## LuMg2 (P4/nmm)
r2SCAN meta-GGA results
remark: the magnetic order is undecided
max. atomic moment: 0.17 μ_B
saturation magnetization: 0.05 T
absolute DOS spin polarization at E_F: 26 %
energy gain of the FM state over the most stable alternative spin configuration: 2 meV per magnetic atom

## Ti3Ge (I-4)
r2SCAN meta-GGA results
remark: the magnetic order is undecided
max. atomic moment: 0.39 μ_B
saturation magnetization: 0.00 T
absolute DOS spin polarization at E_F: 0.0 %
energy gain of the FM state over the most stable alternative spin configuration: -3 meV per magnetic atom